First-principles data

Ru(C6H6)(chd)* → Ru(cyclo[CCHCHCHCHCH])(chd)* + H* on Ru(0001) with 7.5 CO/nm² preadsorbed, 1.59 nm² cell, chd: 1,3-cyclohexadiene by harmonic transition-state theory on rev-vdW-DF2 (remark: this method missed its lab check on clean surfaces' barriers; an adsorbate's ring lies on the surface, and has nearly left its metal) → 300 °C reverse rate constant per site at unit coverages, log10(k/s⁻¹) -7.8